First-principles data

According to PET-OMat-S (machine-learned potential), monoclinic InGaO3 (under biaxial strain of +3% in the (010) plane) has a strain energy of 17.04 meV/atom and an average in-plane stress (tensile positive) of 6.866 GPa.
According to PET-OMAD-S (machine-learned potential), La1 Y1 [R3m, no. 160] (under biaxial strain of -1.5% in the (0001) plane) has a strain energy of 2.131 meV/atom and an average in-plane stress (tensile positive) of -0.712 GPa.
According to DFT (PBEsol), ZnSiO3 (zinc metasilicate) [Cm, no. 8] (-2% [001] uniaxial strain) has a strain energy of 1.002 meV/atom and a uniaxial stress (+ tensile, − compressive) of -1.393 GPa.
According to SevenNet-l3i5 (machine-learned potential), L21 Ru2FeSn ((001) biaxial strain, ε_∥ = +2.4%, ε_⊥ = 0) has a strain energy of 20.43 meV/atom and an average in-plane stress (tensile positive) of 8.114 GPa.
According to DFT (PBE), α-cristobalite silicon dioxide (-1% [110] uniaxial strain) (remark: doubtful: the reference from which the result counts may be unsound) has a strain energy of 0.297 meV/atom and a uniaxial stress (+ tensile, − compressive) of -0.675 GPa.
At the rigid-ion Morse (force field) level, cubic SrTiO3 [Pm-3m] (+1.5% biaxial strain in the (001) plane) shows a strain energy of 4.145 meV/atom and an average in-plane stress (tensile positive) of 3.580 GPa.
At the PET-OMat-S (machine-learned potential) level, VNbC2 [P-6m2] (-3% biaxial strain in the (0001) plane) shows a strain energy of 24.62 meV/atom and an average in-plane stress (tensile positive) of -14.82 GPa.
According to PET-OMat-S+D3(BJ) (machine-learned potential), I6 Zn1 Zr1 [R3, no. 146] ([11-20], [1-100] shear strain component = +3%) has a strain energy of 0.720 meV/atom and a shear stress component of 0.212 GPa.
According to GFN1-xTB (tight binding), SnSiGe2 [I-42d] (+1% uniaxial strain along [001]) has a strain energy of 0.503 meV/atom and a uniaxial stress (+ tensile, − compressive) of 0.641 GPa.
According to DFT (PBEsol), Hf1 O4 Sn1 [Cmmm, no. 65] (-1.2% [100] uniaxial strain) has a strain energy of 2.080 meV/atom and a uniaxial stress (+ tensile, − compressive) of -4.221 GPa.
At the SevenNet-0 (machine-learned potential) level, Ga2O3 (gallia) [R-3, no. 148] (uniaxial [0001] strain of +2.4%, laterally clamped) shows a strain energy of 4.140 meV/atom and a uniaxial stress (+ tensile, − compressive) of 5.163 GPa.
According to DFT (PBEsol), ordered Mg0.5Zn0.5O [P4/mmm, no. 123] ((001) biaxial strain, ε_∥ = +1.5%, ε_⊥ = 0) has a strain energy of 4.714 meV/atom and an average in-plane stress (tensile positive) of 5.420 GPa.
At the SevenNet-l3i5 (machine-learned potential) level, a two-dimensional crystal of SnSe2 (tin(IV) selenide) (under an in-plane biaxial strain of -1.2%) shows a strain energy of 2.312 meV/atom and a mean in-plane stress (σ_xx + σ_yy)/2 (negative in compression) of -0.753 N/m.
At the PET-OMat-S (machine-learned potential) level, Mn2STe [R-3m] (+2.4% uniaxial strain along [0001]) shows a strain energy of 3.497 meV/atom and a uniaxial stress (+ tensile, − compressive) of 2.389 GPa.
At the DFT-LDA level, ordered ZnS0.5Se0.5 [P3m1, no. 156] (under biaxial strain of +1% in the (0001) plane) shows a strain energy of 1.910 meV/atom and an average in-plane stress (tensile positive) of 1.495 GPa.
At the SevenNet-l3i5 (machine-learned potential) level, Ta2O5 (tantalum(V) oxide) [Pmm2, no. 25] (under biaxial strain of -1.6% in the (001) plane) (remark: doubtful) shows a strain energy of 6.741 meV/atom and an average in-plane stress (tensile positive) of -4.987 GPa.
According to MACE-MPA-0 (machine-learned potential), Al2 C4 Ta3 Ti3 [P-3m1, no. 164] (under biaxial strain of +1.6% in the (11-20) plane) has a strain energy of 7.660 meV/atom and an average in-plane stress (tensile positive) of 5.782 GPa.
According to DFT-LDA, MoO3 (molybdic oxide) [Pna2_1, no. 33] ([001], [010] shear strain component = +1.5%) has a strain energy of 0.599 meV/atom and a shear stress component of 0.897 GPa.
According to MACE-MPA-0 (machine-learned potential), C1 Mo1 N1 Zr1 [P3m1, no. 156] ([0001], [11-20] shear strain component = +4.5%) has a strain energy of 5.318 meV/atom and a shear stress component of 2.610 GPa.
According to PET-MAD-S 1.6 (machine-learned potential), Au2 Cu1 Sn3 [P6_3/mmc, no. 194] (under biaxial strain of -1.5% in the (0001) plane) has a strain energy of 4.217 meV/atom and an average in-plane stress (tensile positive) of -2.062 GPa.
According to vdW-DF-cx, rock-salt LaAs [Fm-3m] (+3% biaxial strain in the (001) plane) has a strain energy of 26.33 meV/atom and an average in-plane stress (tensile positive) of 4.461 GPa.
At the GFN1-xTB (tight binding) level, In3Ga3Al2N8 [Cm] (-3% biaxial strain in the (100) plane) shows a strain energy of 14.50 meV/atom and an average in-plane stress (tensile positive) of -5.620 GPa.
According to r2SCAN meta-GGA, Cd1 Mg1 O3 Zn1 [P3m1, no. 156] (under biaxial strain of -2% in the (11-20) plane) has a strain energy of 8.441 meV/atom and an average in-plane stress (tensile positive) of -6.237 GPa.
According to PET-OMat-S+D3(BJ) (machine-learned potential), Ge3Si3N8 [P-6] (+1% biaxial strain in the (0001) plane) has a strain energy of 3.139 meV/atom and an average in-plane stress (tensile positive) of 4.422 GPa.